PET-MAD-S 1.6 (machine-learned potential) gives neutral interstitial Ag (Ag<sub>i</sub>) in Ag<sub>4</sub>Bi<sub>4</sub>Se<sub>7</sub>S (R3m, rhombohedral) (32-atom supercell, referenced to the pure elements) a formation energy E<sub>f</sub> of 0.84 eV. PET-OMat-S+D3(BJ) (machine-learned potential) gives a neutral P vacancy in wurtzite GaP (P63mc) (under -1.5% of biaxial strain in the (0001) plane, 36-atom cell, P-rich) a formation energy E<sub>f</sub> of 3.21 eV. LAK predicts that neutral antisite Al on the Sc sublattice (AlSc) (site 1 of 2) in Sc<sub>2</sub>GaAlO<sub>6</sub> (R3, rhombohedral) (40-atom supercell, referenced to the pure elements) (remark: doubtful: it includes the strain energy of another functional's geometry) has a formation energy E<sub>f</sub> of 1.85 eV. PET-OMat-S (machine-learned potential) gives neutral antisite Se on the W sublattice (SeW) in NbWSe<sub>2</sub>Te<sub>2</sub> (P3m1, trigonal) (24-atom supercell, referenced to the pure elements) (remark: doubtful: it includes the strain energy of another functional's geometry) a formation energy E<sub>f</sub> of 3.44 eV. DFT (LDA) predicts that neutral antisite Sb on the Bi sublattice (SbBi) (site 3 of 3) in GeBi<sub>3</sub>SbTe<sub>7</sub> (P3m1, trigonal) (36-atom supercell, referenced to the pure elements) (remark: doubtful: it includes the strain energy of another functional's geometry) has a formation energy E<sub>f</sub> of 0.25 eV. PBE+D3 predicts that a neutral Al-on-Ga antisite (next to 4 As) in Ga5AlP2As4 (R3) (24-atom cell, from the pure elements) (remark: doubtful: it includes the strain energy of another functional's geometry) has a formation energy E<sub>f</sub> of -0.26 eV. r2SCAN+D3(BJ) gives a neutral Ge vacancy defect (VGe) in Heusler LiPd<sub>2</sub>Ge (Fm-3m, cubic) (32-atom supercell, referenced to the pure elements) a formation energy E<sub>f</sub> of 2.24 eV. DFT (PBEsol) predicts that a neutral C vacancy (next to 4 Ge) in GeSiC2 (P3m1) (under -1% of biaxial strain in the (0001) plane, 32-atom cell, from the pure elements) has a formation energy E<sub>f</sub> of 1.77 eV.